[DFT (PBEsol)] Ca3Sc2ZrO9 [P-3m1]: ΔEf = -2.92 eV per atom
[r²SCAN+rVV10] SnSe [I4/mmm]: density = 5.756 g cm⁻³, average distance from each atom to its closest neighbor = 2.717 Å, cell parameter a = 4.236 Å, lattice parameter c = 12.71 Å, avg. NN distance at the Sn site (5 neighbors) = 2.942 Å; vs measured: SnSe (orthorhombic distorted rock salt, Pnma): density 6.18 g/cm³ (300 K)
[r²SCAN+D4] LuF3 [Pm-3m], +2.4% uniaxial strain along [001]: E_strained − E_unstrained = 6.560 meV per atom, applied uniaxial stress (σ > 0 for tension) = 5.588 GPa
[PET-OMat-S (machine-learned potential)] CaRh5 [P6/mmm] (remark: without LO-TO splitting): highest phonon wavenumber at q = 0 (without LO–TO splitting) = 245 1/cm
[HSE06 hybrid DFT] ScHfIrCo [F-43m], (110)-plane biaxial strain: +2%: density of states within about 0.2 eV of the Fermi energy = 0.217 states/eV per atom, degree of spin polarisation around EF = 61.01 %, max. atomic spin moment ms = 1.688 Bohr magnetons
[MS1] Ru2Co3Rh [Pmm2] (remark: doubtful: it includes the strain energy of another functional's geometry): ΔEf = 0.02 eV per atom
[HSE06 hybrid DFT] AgZnGaSe3 [Cm], +1.5% uniaxial strain along [010], other dimensions held: calculated minimum direct band gap = 1.063 eV, E_strained − E_unstrained = 1.494 meV per atom, applied uniaxial stress (σ > 0 for tension) = 1.291 GPa
[DFT-LDA] ZrTaNi2Ge4 [P4mm]: density of states within about 0.2 eV of the Fermi energy = 0.755 states/eV per atom
[HSE06 hybrid DFT] Mg4HgS2Te3 [Cm], with the lattice vectors of Cd4HgS2Te3: average distance from each atom to its closest neighbor = 2.621 Å, avg. NN distance at the Mg site (4 neighbors) = 2.722 Å
[mBEEF] NbRuSi [P-62m]: cell volume per atom = 14.4 A^3/atom
[r2SCAN meta-GGA] SrCaMg2Zn2Ge4 [C222], -2% uniaxial strain along [001]: largest Ca–ligand distance in the first coordination shell = 3.529 Å, avg. transverse strain εT = 0.627 %
[AM05] Cs6AgAuS2 [P-6m2]: cell volume per atom = 52.9 A^3/atom
[HSE06 hybrid DFT] CdZr3Se [Cmcm]: ΔEf = -0.56 eV per atom
[DFT (PBEsol)] RuCoAg2Al6 [P3m1], with the lattice vectors of RuCoCu2Al6: density of states within about 0.2 eV of the Fermi energy = 0.315 states/eV per atom, VRH shear modulus G = 83.14 GPa, VRH Young's modulus = 216.6 GPa, elastic tensor component C11 = 286.5 GPa, elastic tensor component C12 = 133.8 GPa, elastic tensor component C13 = 112.6 GPa
[DFT (PBEsol)] B4P3As [I-42m]: elastic tensor component C13 = 79.47 GPa, elastic tensor component C33 = 327.4 GPa, elastic tensor component C44 = 177.4 GPa, VRH Poisson's ratio = 0.140, empirically estimated Vickers hardness = 23.22 GPa, polycrystalline longitudinal elastic wave velocity vl = 10.04 km s⁻¹
[WC] In2Al4N5Sb [P3m1]: density of states within about 0.4 eV of the Fermi energy = 0.122 states/eV per atom